Simulation summary

InGaZnO4 in the amorphous state, O atom (bonded to 1 In, 1 Ga and 1 Zn; 3.80 Å from the defect) at an O vacancy holding one H (charge +1; as H on metal; the missing O was bonded to 2 In and 2 Zn; nearest metals Zn at 1.9 Å, In at 2.0 Å, In at 2.4 Å, Zn at 2.5 Å and Zn at 3.8 Å) by LAK on r2SCAN geometries (remark: such values missed their lab check; a learned potential made the glass) → ¹⁷O NMR quadrupolar coupling parameter C_Q 4.53 MHz